DFT results

compound, symmetry, case, method, remark, result
titanium(III) nitride (TiN), -, -, rSCAN, -, density of states within about 0.4 eV of the Fermi level 0.408 states/eV per atom
TlGaTe2, I4/mcm, "(101) surface, 5.3 Å film", DFT-LDA, -, ionization potential 5.1 eV
2H-LaBr2, P63/mmc, "sheet, 1 layer", r2SCAN+D3(BJ), doubtful: it includes the strain energy of another functional's geometry, formation energy -2.1 eV/atom
Ni₂AuSn, P4/mmm, "substitutional In on the Sn site (In_Sn), 1 in every 8 substituted", DFT (PBE), -, lattice constant a 4.135 Å; lattice constant c 3.496 Å; mean distance from the doped site to its 12 nearest neighbours 2.799 Å; change in volume per atom -0.074 %
orthorhombic lanthanum indium oxide, -, -, MACE-MPA-0+D3(BJ) (machine-learned potential), -, formation energy -2.8 eV/atom
LiFeO2, R-3m, -, r2SCAN meta-GGA, -, magnetic moment 1.2 μB/atom
WMoN₂(112̄0), P6₃/mmc, t_film = 4.2 Å, DFT (PBE), -, density of states within about 0.2 eV of the Fermi level 0.454 states/eV per atom
InGaAlAs₃, -, "(101̄0) slab, roughly 7 angstroms thick, using the ordered phase's crystallographic axes", r2SCAN meta-GGA, -, electron affinity 3.9 eV
InAl₃N₄(112̄0), P3m1, t_film = 8.0 Å, HSE06@PBE, -, calculated band gap 2.5 eV
Fe₄Ni(100), C2/m, t_film = 5.7 Å, DFT (PBEsol), -, density of states within about 0.2 eV of the Fermi level 1.080 states/eV per atom; spin polarisation near the Fermi level -57.59 %; largest spin moment on one atom 2.758 μB
GaAl3B2N6, Cm, -, PET-OMAD-S (machine-learned potential), -, formation energy -1.0 eV/atom
RbKBrI, #123, "neutral Rb on the K site, supercell size: 32 atoms, reference: pure elements", MACE-MPA-0 (machine-learned potential), -, formation energy 0.0 eV
Na₂TaO₃, C2/m, "substitutional Ca on the Na site (Ca_Na) (site 2 of 3), 1 in every 12 substituted", r2SCAN meta-GGA, -, net spin moment of the cell 1 μB; largest spin moment on one atom 0.139 μB
scheelite-type silver(I) perrhenate(001), -, t_film = 8.5 Å, SCAN, -, ionization potential 7.4 eV
Cu₃Ni, Pm3̄m, -, revPBE, doubtful: it includes the strain energy of another functional's geometry, energy of mixing from Ni and Cu in the Fm-3m structure 19.19 meV/atom
SnSiO₄(100), I4̄, t_film = 5.3 Å, DFT (PBEsol), -, electron affinity 5.2 eV